LiNbOsPb [F-43m]; r²SCAN; mass per unit volume 12.49 g/cc; mean nearest-neighbour distance 2.779 Å; unit-cell parameter a 6.418 Å; average Pb-site bond length (8 nearest neighbors) 2.779 Å
RbAlBrCl5 [P1]; r²SCAN; mass per unit volume 2.249 g/cc; mean nearest-neighbour distance 2.327 Å; unit-cell parameter a 6.030 Å; b-axis lattice constant 6.662 Å; lattice parameter c 7.021 Å; avg. NN distance (Br) 2.245 Å
MgY2ScP [P4/mmm]; r²SCAN; mass per unit volume 3.266 g/cc; mean nearest-neighbour distance 2.786 Å; unit-cell parameter a 5.347 Å; lattice parameter c 4.944 Å; average P-site bond length (6 nearest neighbors) 2.606 Å
Rh2CuAl4 [P4/mmm]; r²SCAN; mass per unit volume 6.134 g/cc; mean nearest-neighbour distance 2.536 Å; unit-cell parameter a 4.165 Å; lattice parameter c 5.887 Å; average Rh-site bond length (8 nearest neighbors) 2.551 Å
Zn3STe2 [Cc]; r²SCAN; mass per unit volume 5.300 g/cc; mean nearest-neighbour distance 2.446 Å; unit-cell parameter a 7.187 Å; b-axis lattice constant 12.45 Å; lattice parameter c 7.173 Å; interaxial angle β in the conventional cell 109.3 deg
NbV3O10 [P1]; GGA-PBEsol; mass per unit volume 2.548 g/cc; mean nearest-neighbour distance 1.711 Å; unit-cell parameter a 5.367 Å; b-axis lattice constant 5.395 Å; lattice parameter c 9.137 Å; avg. NN distance (V) 1.612 Å
BaPd [P63/mmc]; r²SCAN; mass per unit volume 6.497 g/cc; mean nearest-neighbour distance 3.008 Å; unit-cell parameter a 5.103 Å; lattice parameter c 5.524 Å; average Pd-site bond length (2 nearest neighbors) 2.762 Å
rock salt cadmium monosulfide [Fm-3m], biaxial ε_∥ = +2%, (001) plane; r²SCAN; mass per unit volume 5.755 g/cc; mean nearest-neighbour distance 2.688 Å; smallest first-neighbour distance of sulfur 2.688 Å; d_max from S to its first coordination shell 2.784 Å; ε_zz (z normal to the (001) plane) -1.520 % [experiment: unstrained CdS (greenockite, hexagonal, P63mc): density 4.82 g/cm³]
Li2In2TeSe3 [C2]; r²SCAN; mass per unit volume 4.514 g/cc; mean nearest-neighbour distance 2.596 Å; unit-cell parameter a 13.36 Å; b-axis lattice constant 6.069 Å; lattice parameter c 6.173 Å; interaxial angle β in the conventional cell 116.7 deg
Ge2ZrTiO8 [Cmm2]; HSE; mass per unit volume 5.495 g/cc; mean nearest-neighbour distance 1.910 Å; unit-cell parameter a 6.381 Å; b-axis lattice constant 6.491 Å; lattice parameter c 6.017 Å; average Ge-site bond length (6 nearest neighbors) 1.907 Å
SnGeO3 [R3]; r²SCAN+rVV10; mass per unit volume 5.320 g/cc; mean nearest-neighbour distance 1.946 Å; unit-cell parameter a 5.079 Å; lattice parameter c 20.06 Å; average distance from Sn to its 3 nearest neighbors 2.096 Å; average distance from Ge to its 3 nearest neighbors 1.918 Å
BaSe2O6 [R3]; rVV10; mass per unit volume 3.012 g/cc; mean nearest-neighbour distance 1.784 Å; unit-cell parameter a 6.462 Å; lattice parameter c 17.89 Å; average distance from Se to its 3 nearest neighbors 1.670 Å
Ca2Zn2Sb2O [P63/mmc]; r²SCAN; mass per unit volume 5.002 g/cc; mean nearest-neighbour distance 2.423 Å; unit-cell parameter a 4.336 Å; lattice parameter c 19.18 Å; mean radius of the first coordination shell around the calcium site 2.976 Å
Ag3Al [Pmm2]; r²SCAN; mass per unit volume 8.707 g/cc; mean nearest-neighbour distance 2.843 Å; unit-cell parameter a 2.877 Å; b-axis lattice constant 4.630 Å; lattice parameter c 5.020 Å; average Al-site bond length (12 nearest neighbors) 2.865 Å [experiment: Ag3Al (Mn type (cP20), P4332): density 8.7 g/cm³]
LuTeCl [P4/nmm]; GGA-PBEsol; mass per unit volume 8.002 g/cc; mean nearest-neighbour distance 2.904 Å; unit-cell parameter a 4.239 Å; lattice parameter c 7.806 Å; average Lu-site bond length (9 nearest neighbors) 3.001 Å
ZnBi2SnO6 [R3]; r²SCAN; mass per unit volume 8.583 g/cc; mean nearest-neighbour distance 2.077 Å; unit-cell parameter a 5.726 Å; average Sn-site bond length (6 nearest neighbors) 2.079 Å
CaLaIrCu [Amm2]; r²SCAN; mass per unit volume 7.673 g/cc; mean nearest-neighbour distance 2.795 Å; unit-cell parameter a 4.121 Å; b-axis lattice constant 4.090 Å; lattice parameter c 11.16 Å; average Cu-site bond length (2 nearest neighbors) 2.583 Å
AuInPd [F-43m]; r²SCAN; mass per unit volume 11.14 g/cc; mean nearest-neighbour distance 2.726 Å; average distance from In to its 4 nearest neighbors 2.726 Å; average distance from Pd to its 4 nearest neighbors 2.726 Å
Bi4SSeTe4 [Cm]; r²SCAN+D3(BJ); mass per unit volume 7.498 g/cc; mean nearest-neighbour distance 2.972 Å; unit-cell parameter a 20.40 Å; b-axis lattice constant 4.290 Å; lattice parameter c 7.431 Å; interaxial angle β in the conventional cell 97.02 deg
Mg4IrAuSn2 [P-6m2]; r²SCAN; mass per unit volume 7.529 g/cc; mean nearest-neighbour distance 2.715 Å; unit-cell parameter a 4.620 Å; lattice parameter c 8.637 Å; average Au-site bond length (11 nearest neighbors) 2.956 Å
VWGe2Si2 [C2/m]; r²SCAN; mass per unit volume 8.726 g/cc; mean nearest-neighbour distance 2.597 Å; unit-cell parameter a 8.614 Å; b-axis lattice constant 3.228 Å; lattice parameter c 6.447 Å; interaxial angle β in the conventional cell 112.2 deg
Cs3AgBr4 [Pm-3m]; r²SCAN; mass per unit volume 3.950 g/cc; mean nearest-neighbour distance 3.515 Å; unit-cell parameter a 7.029 Å; average distance from Ag to its 6 nearest neighbors 3.515 Å; average distance from Cs to its 6 nearest neighbors 3.515 Å
SrSnP [P4/nmm]; r²SCAN; mass per unit volume 4.576 g/cc; mean nearest-neighbour distance 2.661 Å; unit-cell parameter a 4.378 Å; lattice parameter c 8.985 Å; mean radius of the first coordination shell around the phosphorus site 2.459 Å [experiment: a = 4.345, c = 8.942 Å (NbCrN type)]
Hf3Nb5Ru4 [I4/mmm]; GGA-PBEsol; mass per unit volume 11.51 g/cc; mean nearest-neighbour distance 2.771 Å; unit-cell parameter a 4.491 Å; lattice parameter c 20.08 Å; average distance from Hf to its 8 nearest neighbors 2.862 Å; average distance from Nb to its 8 nearest neighbors 2.815 Å